First-principles data

WMoO$_{6}$ (space group P4/mmm) by LDA → density of states within about 0.2 eV of the Fermi level 0.200 states/eV per atom
MnAu$_{2}$Ag$_{6}$ (space group P$\bar{1}$), +2% strain along [100], no Poisson relaxation by r²SCAN → density of states within about 0.2 eV of the Fermi level 0.302 states/eV per atom, spin polarisation near the Fermi level -12.92 %, largest spin moment on one atom 4.158 μB
Cu2Se3 (space group R-3m) by LDA → density of states within about 0.2 eV of the Fermi level 0.555 states/eV per atom
Gd$_{3}$Pb$_{7}$ (space group Cmmm) by PBEsol → density of states within about 0.2 eV of the Fermi level 0.631 states/eV per atom, spin polarisation near the Fermi level -30.26 %, largest spin moment on one atom 7.011 μB
La$_{3}$Ni$_{2}$ (space group I4/mmm) by HSE06 → density of states within about 0.2 eV of the Fermi level 0.889 states/eV per atom
RuPd$_{3}$Ir$_{2}$Si$_{3}$ (space group Amm2), keeping the RuPd$_{3}$Ni$_{2}$Si$_{3}$ lattice by rVV10 → density of states within about 0.2 eV of the Fermi level 0.525 states/eV per atom
LaLiCu$_{2}$Ni$_{2}$ (space group P$\bar{3}$m1), +2% (10$\bar{1}$0) biaxial strain, out-of-plane dimension fixed by N12 → density of states within about 0.2 eV of the Fermi level 0.509 states/eV per atom, energy relative to the unstrained cell 5.733 meV/atom, mean in-plane stress, positive in tension 3.020 GPa
Sr$_{2}$Pt$_{4}$AgSb$_{3}$ (space group P$\bar{4}$m2), -4.5% strain along [001], no Poisson relaxation by r²SCAN (remark: doubtful) → density of states within about 0.2 eV of the Fermi level 0.345 states/eV per atom